{"formula": "monolayer ZrSe2 on a polar monolayer of α-In2Se3-type Ga2Se3", "case": "1×1 on 1×1 cells, the polar layer strained to fit, as the polar layer's dipole switches from away from ZrSe2 to toward it", "xc": "optB86b-vdW", "remark": "not checked against measurements; rough, as the gap is nearly or fully closed; sensitive to the choice of valence shells", "energy change ΔE [meV/Å²]": 0.53}
{"formula": "van der Waals heterostructure of monolayer BN on polar monolayer In2Te3 (α-In2Se3 structure)", "case": "polar dipole away from BN → toward BN, √3×√3 on 1×1 rotated 30°, polar layer strained", "xc": "rev-vdW-DF2", "remark": "not checked against measurements; sensitive to the choice of valence shells", "energy change ΔE [meV/Å²]": 0.36}
{"formula": "van der Waals heterostructure of monolayer SnS2 on polar monolayer In2Te3 (α-In2Se3 structure)", "case": "2×2 on √3×√3R30° cells, polar layer strained, change on switching the dipole from away from SnS2 to toward it", "xc": "r2SCAN+rVV10", "remark": "not checked against measurements; rough, as the gap is nearly or fully closed", "energy change ΔE [meV/Å²]": -0.34, "change in the electric potential rise from the lower to the upper vacuum region [V]": 1.461, "VBO change (SnS2 edge minus polar-layer edge) [eV]": -0.441, "change in the conduction band discontinuity ΔEc (SnS2 minus polar layer) [eV]": -0.479, "change in the site-averaged electrostatic potential difference (SnS2 minus polar layer) [V]": 0.455}
{"formula": "monolayer H-MoTe2 on a polar monolayer of α-In2Se3", "case": "2×2 on √3×√3 cells, rotated by 30°, the polar layer strained to fit, as the polar layer's dipole switches from away from H-MoTe2 to toward it", "xc": "optB86b-vdW", "remark": "not checked against measurements; rough, as the gap is nearly or fully closed; sensitive to the choice of valence shells", "energy change ΔE [meV/Å²]": 1.71}